Formula & Case & Theory & Remark & Reaction energy with each species adsorbed separately [eV] \\
\hline
chain-C6(ad) → CCCCC(ad) + C(ad) on rhodium (111) & chain-C6: a chain of bare carbon atoms & rev-vdW-DF2 & not checked against measurements & -0.18 \\